Computed values

DD-PBE0 on HSE06 geometries run on α-quartz SiO2, Ir incorporated on the Si sublattice, charge +2, spin 1/2, about C2 symmetry, nucleus: Ir with 4 O at 1.77 to 1.80 Å, part of the defect and with the most spin (remark: transition-metal guests' couplings missed their lab check; much of the isotropic part may be the PAW potential's error; the PAW potential made test molecules' isotropic parts too large; the orbital term is left out, and may be large; the isotropic part lacks core polarization) finished: isotropic ¹⁹³Ir hyperfine coupling a = -124 MHz
PBEsol on HSE06 geometries run on diamond cubic Si in Fd-3m, interstitial Ir, charge 0, spin 1/2, about Cs symmetry, nucleus: Ir with 6 Si at 2.33 to 2.44 Å, part of the defect, 2.33 Å from the atom with the most spin (remark: transition-metal guests' couplings missed their lab check; much of the isotropic part may be the PAW potential's error; the PAW potential made test molecules' isotropic parts too large; the orbital term is left out, and may be large; the isotropic part lacks core polarization) finished: isotropic ¹⁹³Ir hyperfine coupling a = -15.2 MHz
HSE06 hybrid DFT run on InGaZnO4 in P2/m, Ir on Ga's site, Ga and Zn ordered in rows, charge +1, spin 1/2, about Cs symmetry, nucleus: Ir with 5 O at 1.89 to 2.06 Å, part of the defect and with the most spin (remark: transition-metal guests' couplings missed their lab check; much of the isotropic part may be the PAW potential's error; the PAW potential made test molecules' isotropic parts too large; the orbital term is left out, and may be large; the isotropic part lacks core polarization; in a test radical the isotropic part was over 25% off the all-electron value) finished: isotropic ¹⁹³Ir hyperfine coupling a = -86.0 MHz